DFT results

the aqueous cleavage of the Ga-Sb bond of Ga(OH)2(H2O)-SbH2 (a cluster model of GaSb) by HF, 3 further explicit waters, etchant at 1 mol/L, a path on which the metal first binds the new group | ωB97M-V/SMD//B3LYP-D4 (remark: this method missed its lab check; the metal has fewer neighbors than in many solids, so may react far more easily than its film; the metal may hold too few waters; ωB97M-V's barriers on metals are below measured ones) | continuum solvation term of the activation Gibbs energy ΔG‡ at 25 °C -38.3 kJ mol⁻¹ | contribution of the zero-point energy change to the free energy of activation at 25 °C -2.1 kJ mol⁻¹ | thermal enthalpy term in the activation free energy at 25 °C -4.2 kJ mol⁻¹ | entropic component of the activation free energy (−TΔS, 25 °C) 10.5 kJ mol⁻¹